r²SCAN predicts that MgIn9Bi2 (P4/mmm) has a states at Fermi level with spin-orbit coupling of 0.48 per eV per atom.
r²SCAN predicts that BaPt4Au8 (I4/mmm) has a states at Fermi level with spin-orbit coupling of 0.48 per eV per atom.
r²SCAN+rVV10 gives Mg5InBi4 (C2/m) a states at Fermi level with spin-orbit coupling of 0.14 per eV per atom.
r²SCAN gives W2Mo9 (C2/m) a states at Fermi level with spin-orbit coupling of 0.51 per eV per atom.
r²SCAN predicts that La4PtCu3 (Pmm2) has a states at Fermi level with spin-orbit coupling of 0.84 per eV per atom and a cohesive energy with spin-orbit coupling of 4.46 eV/atom.
r²SCAN+rVV10 predicts that In3Bi (Immm) has a states at Fermi level with spin-orbit coupling of 0.54 per eV per atom.
r²SCAN gives Na2CoTe2F (P-3m1) a states at Fermi level with spin-orbit coupling of 0.19 per eV per atom.
r²SCAN gives RhIrZnAl (F-43m) a states at Fermi level with spin-orbit coupling of 0.24 per eV per atom and a cohesive energy with spin-orbit coupling of 4.93 eV/atom.
r²SCAN predicts that NaCuTiTeSe2 (P21/m) has a states at Fermi level with spin-orbit coupling of 0.18 per eV per atom.
r²SCAN gives SrNiSn4 (Cmcm) a states at Fermi level with spin-orbit coupling of 0.49 per eV per atom.
r²SCAN predicts that Nb12Zn3Sn (Pmmm) has a states at Fermi level with spin-orbit coupling of 1.06 per eV per atom.
r²SCAN gives Sc3Zn2Sn (Cmmm) a states at Fermi level with spin-orbit coupling of 0.56 per eV per atom.